## Cd5S2Se3 in C2
MACE-MPA-0 (machine-learned potential) results
cell volume per atom: 29 Å3/atom

## Fe3Se4 in R-3, P substituting for Se (4-fold site), 1 in 16
N12 results
remark: doubtful: the average over energy may be far from the value at the Fermi level itself, and can even change the other way
density of states N(E) averaged over approximately E_F ± 0.4 eV: 0.738 states/eV per atom
spin polarization near the Fermi level: 1.58 %

## Hf2CoCu3Al2 in P3m1, neutral Hf vacancy (8-fold site), 32-atom cell, from the pure elements
PET-OMat-S (machine-learned potential) results
E_form: 3.3 eV

## ZrTa₂Ru₄Ga intermetallic in C2/m, #12
r²SCAN results
cell parameter a: 7.658 Å
cell parameter along the b axis: 4.421 Å
unit-cell parameter c: 7.756 Å
D_calc: 12.42 g/cm3
average nearest-neighbor distance: 2.663 Å
average distance between Zr and its 8 nearest neighbours: 2.741 Å

## LaHS₂(100) surface in P2₁/m, #11, 15.6 Å thick film
HSE06 results
conduction band minimum below the vacuum level: 2.6 eV

## Mg₂C₃ (magnesium sesquicarbide) in C2/m, #12, (010) surface plane, 9.3 Å thick film
PBEsol results
conduction band minimum below the vacuum level: 2.6 eV

## Nb₂CSb(112̄0) surface in R3̄m, #166, 11.4 Å thick film
MS-PBEl results
density of states N(E) averaged over approximately E_F ± 0.2 eV: 0.665 states/eV per atom

## zirconium titanium molybdenum nitride ZrTi₂MoN₂ in P2/m, #10, N-site B (B_N) (next to 4 Ti and 2 Zr), site fraction 1/8
PBEsol results
density of states N(E) averaged over approximately E_F ± 0.4 eV: 0.617 states/eV per atom

## HfPt₈ intermetallic in I4/mmm, #139, (100) surface plane, 12.6 Å thick film
r²SCAN results
density of states N(E) averaged over approximately E_F ± 0.2 eV: 1.048 states/eV per atom

## cobalt chromium telluride CoCr₂Te₄, (001)-oriented slab, film thickness ~12 Å, plane indexed on the ordered lattice, S replacing the outermost Te atoms
HSE06 results
density of states N(E) averaged over approximately E_F ± 0.2 eV: 0.228 states/eV per atom
spin polarization near the Fermi level: 79.02 %
largest single-site spin moment (m_max): 3.386 μB

## ScAsS in P4/nmm, neutral Sc vacancy, 48-atom cell, from the pure elements
PBEsol results
remark: doubtful
E_form: 6.3 eV

## Ru₅NiIr₅Co intermetallic in Imm2, #44
PBEsol results
density of states N(E) averaged over approximately E_F ± 0.4 eV: 1.069 states/eV per atom
spin polarization near the Fermi level: -3.53 %
largest single-site spin moment (m_max): 0.697 μB
alloy formation enthalpy from the Immm parent compounds Ru₅Ir₆Co and Ru₅Ni₆Co: 8.824 meV per atom

## mercury zinc telluride HgZn₂Te₃ in Imm2, #44, (010) surface plane, 19.7 Å thick film
r²SCAN results
ionisation energy: 5.2 eV

## Zr₈OsRu intermetallic in P1̄, #2
PET-OMAD-S (machine-learned potential) results
shear sound speed (polycrystalline): 2.239 km s⁻¹
Debye temperature Θ_D from the average sound velocity: 274.9 K

## Sr2Rh5Ge4 in Fmmm, Sb substituting for Ge, 1 in 12
PET-OMat-S (machine-learned potential) results
substitution energy: 0.2 eV

## La₅CoSn intermetallic in P4/mmm, #123
r²SCAN results
cell parameter a: 4.997 Å
unit-cell parameter c: 8.285 Å
D_calc: 7.000 g/cm3
average nearest-neighbor distance: 3.134 Å
average distance between Sn and its 12 nearest neighbours: 3.549 Å

## TiTaCu intermetallic in P4/nmm, #129
MACE-MPA-0 (machine-learned potential) results
bulk modulus B: 161 GPa

## Mg₂C (dimagnesium carbide) in P3̄m1, #164
HSE06 results
E_form: 0.6 eV per atom

## Po₂Bi₂Se in R3̄m, #166, neutral missing Bi atom (v_Bi), 35-atom simulation cell
r²SCAN+D3(BJ) results
average outward relaxation of the first-neighbor shell around the defect: -0.044 Å
maximum host-atom displacement: 0.203 Å

## Ge3C in R-3m, (11-20) surface, 9.1 Å film
r²SCAN results
density of states N(E) averaged over approximately E_F ± 0.2 eV: 0.312 states/eV per atom

## ScPtAg intermetallic in P4/nmm, #129, (100) surface plane, 8.7 Å thick film
LDA results
E_vac − E_F: 4.1 eV

## RhPt₃ intermetallic in Pm3̄m, #221, (111) surface plane, 9.0 Å thick film
r²SCAN results
average nearest-neighbor distance: 2.724 Å
slab thickness between the outermost nuclei: 6.754 Å
separation of the closest pair of atoms: 2.720 Å

## lanthanum palladium germanide LaPdGe₂ in Cmcm, #63, (001) surface plane, 8.8 Å thick film
HISS results
remark: doubtful: it includes the strain energy of another functional's geometry
surface energy σ: 1.0 J m-2

## Ag₅Cu₃ intermetallic in R3̄m, #166
PET-OMat-S (machine-learned potential) results
E_form: 0.1 eV per atom

## Mg₄IrPdIn₂ intermetallic in P6̄m2, #187, (112̄0) surface plane, 9.2 Å thick film
LDA results
computed bandgap energy: 0.0 eV

## ordered Hf₂CSi₀.₅Ge₀.₅(112̄0) surface in P6̄m2, #187, 4.9 Å thick film
HSE03 results
remark: doubtful: it includes the strain energy of another functional's geometry
surface energy σ: 2.4 J m-2

## zirconium tin sulfide ZrSn₄S₁₀ in C2/m, #12
rev-vdW-DF2 results
remark: doubtful: it includes the strain energy of another functional's geometry
E_form: -0.7 eV per atom

## scandium hafnium germanide Sc₂HfGe₂ in P4/mbm, #127, (100) surface plane, 14.2 Å thick film
r²SCAN+SOC results
density of states N(E) averaged over approximately E_F ± 0.2 eV: 1.033 states/eV per atom

## Bi3Sb3S2Te7 in P1
PET-OMat-S+D3(BJ) (machine-learned potential) results
remark: doubtful
G_Hill: 18.03 GPa
Hill Young's modulus E_H: 46.53 GPa
Hill-averaged Poisson ratio: 0.290

## ZrTiSe4 in P2/m, Bi substituting for Zr, 1 in 4
PET-OMat-S (machine-learned potential) results
remark: doubtful: it includes the strain energy of another functional's geometry
substitution energy: 3.9 eV

## A15 chromium, substitutional Ru dopant (Ru_Cr) (12-fold site), site fraction 1/32
r²SCAN results
density of states N(E) averaged over approximately E_F ± 0.4 eV: 0.784 states/eV per atom

## Sc3Rh2 in P-3m1, (0001) surface, 11.0 Å film
HSE06 results
remark: doubtful: it includes the strain energy of another functional's geometry
surface energy σ: 1.0 J m-2